Simulation summary

Al3InPAs3 in Amm2, neutral As-on-In antisite, 32-atom cell, from the pure elements
functional: PBE
remark: doubtful: it includes the strain energy of another functional's geometry
E_form: 1.65 eV